First-principles data

When YV2O6 (P-31m) is calculated with WC, the maximum atom-resolved spin moment is 0.502 μB. We ran N12-SX on CdAuKS₂ (No. 13) and found that its computed energy gap is 2.99 eV. We ran HSE06 on PtRh3Al (Imm2) and found that its computed energy gap is 0.00 eV. When SnCd₂Sr₃Ge (No. 15) is calculated with GAM (remark: doubtful: it includes the strain energy of another functional's geometry), the E_f is -0.08 eV/atom. When GaZnNi₄Hf₂ (No. 164) (under uniaxial strain of +1.6% in the [11̄00] direction) is calculated with r2SCAN, the atomic volume is 14.1 Å³ per atom. We ran r2SCAN on ZnLuPO (No. 166) and found that its E_f is -2.04 eV/atom. When CoLiRbSe₂ (No. 119) (constrained to the RbLiCdSe₂ lattice) is calculated with PBEsol+SOC, the net spin moment is 0.60 μB per atom. We ran PBEsol on Ca4BiTe2Br (P2) and found that its E_f is -1.50 eV/atom. We ran r2SCAN on BeCd4Se3Te2 (Imm2) (on the lattice of BeZn4Se3Te2) and found that its directional harmonic mean hole mass ⟨1/mh*⟩⁻¹ is 0.271 m0. When Al₃CoMn₂ (No. 123) (+3% isotropic strain within the (001) plane) is calculated with rSCAN (remark: doubtful), the D(E) averaged from about 0.2 eV below to about 0.2 eV above EF is 0.503 states/eV per atom, the near-EF spin polarization is -10.72 % and the maximum atom-resolved spin moment is 2.440 μB. We ran MS-B86bl on CaIrFeGe2 (I-4m2) and found that its D(E) averaged from about 0.2 eV below to about 0.2 eV above EF is 0.411 states/eV per atom, its near-EF spin polarization is -19.64 % and its maximum atom-resolved spin moment is 1.608 μB. When Ga₂Sb₂Te₅Se (No. 1) is calculated with r2SCAN, the atomic volume is 34.5 Å³ per atom. We ran HISS on Ni₂CoRuSi₈ (No. 166) and found that its D(E) averaged from about 0.4 eV below to about 0.4 eV above EF is 0.197 states/eV per atom. We ran BEEF-vdW on V8Zn (I4/mmm) (+0.5% uniaxial strain along [100]) (remark: doubtful: the average over energy may be far from the value at the Fermi level itself, and can even change the other way) and found that its D(E) averaged from about 0.2 eV below to about 0.2 eV above EF is 1.269 states/eV per atom. When Pd₈Si₂Bi (No. 12) is calculated with vdW-DF3-opt2, the D(E) averaged from about 0.4 eV below to about 0.4 eV above EF is 0.401 states/eV per atom. When Zn2WMoN4 (P-6m2) is calculated with SevenNet-0 (machine-learned potential), the incompressibility is 343 GPa.